GGA-PBEsol run on SnPb5S4Se2(10-10) in P-3m1, #164, film 7.3 angstroms in thickness finished: CBM depth below vacuum = 4.15 eV
r²SCAN run on CoAsO4(110) in Imma, #74, film 8.0 angstroms in thickness finished: CBM depth below vacuum = 5.01 eV
r²SCAN run on PdCsBr3(110) in C2/c, #15, film 19.0 angstroms in thickness finished: CBM depth below vacuum = 4.14 eV
GGA-PBEsol run on ZnHgO2(11-20) in R-3m, #166, film 6.4 angstroms in thickness finished: CBM depth below vacuum = 4.38 eV